First-principles data

PBE+D3(BJ) predicts that Sn2SSeTe2 (P3m1) has a ΔHf of -0.23 eV/atom. GFN1-xTB (tight binding) predicts that cubic PbSi3C4 (P-43m) has an electron band mass of 0.55 m_0.